{"compound": "(100)-oriented orthorhombic Hf0.5Zr0.5O2 on amorphous SiO2", "system": "Si atom (bonded to 4 O at 1.59 to 1.64 Å; 2.2 Å from the defect's centre; 1.5 Å into the amorphous SiO2 from the interface) at an O vacancy (charge +2; 0.6 Å into the amorphous SiO2 from the interface) in a stack", "method": "hybrid DFT (HSE06)", "remark": "one small model of the interface; the alloy is an ordered stand-in; includes a wider rearrangement of the stack; atoms move off their sites", "ground-state intrinsic atomic orbital charge q_IAO of Si [e]": 1.78}
{"compound": "layer of SiO2 on top of Si3N4", "system": "Si atom (bonded to 4 O at 1.58 to 1.80 Å; 2.7 Å from the defect's centre; 3.3 Å into the amorphous SiO2 from the interface) at an O vacancy (charge +2; 5.2 Å into the amorphous SiO2 from the interface) in a stack", "method": "hybrid DFT (HSE06)", "remark": "one small model of the interface", "ground-state intrinsic atomic orbital charge q_IAO of Si [e]": 1.83}
{"compound": "SiO2 on Si(110)", "system": "Si atom (bonded to 1 H at 1.70 Å and 4 Si at 2.34 to 2.52 Å; bonded to the added H; 7.0 Å into the Si from the interface) at interstitial H (charge -1; 8.4 Å into the Si from the interface) in a stack", "method": "hybrid DFT (HSE06)", "remark": "one small model of the interface", "ground-state intrinsic atomic orbital charge q_IAO of Si [e]": 0.08}
{"compound": "N-incorporated SiO2 on the polar surfaces of 4H-SiC", "system": "Si atom (bonded to 2 O at 1.58 to 1.59 Å and 1 C at 1.82 Å; 2.2 Å from the defect's centre; 1.2 Å into the amorphous SiO2 from the interface at the C face (000-1) of 4H-SiC) at an O vacancy (charge +2; 1.5 Å into the amorphous SiO2 from the interface at the C face (000-1) of 4H-SiC) in a stack", "method": "hybrid DFT (HSE06)", "remark": "one small model of the interface", "ground-state intrinsic atomic orbital charge q_IAO of Si [e]": 1.64}
{"compound": "Si3N4 on the polar faces of Al0.25Ga0.75N", "system": "Si atom (bonded to 4 N at 1.70 to 1.78 Å; 3.4 Å from the defect's centre; 3.2 Å into the amorphous Si3N4 from the interface at the N face (000-1) of Al0.25Ga0.75N) at an N vacancy (charge +1; 4.0 Å into the amorphous Si3N4 from the interface at the N face (000-1) of Al0.25Ga0.75N) in a stack", "method": "hybrid DFT (HSE06)", "remark": "one small model of the interface", "ground-state intrinsic atomic orbital charge q_IAO of Si [e]": 1.45}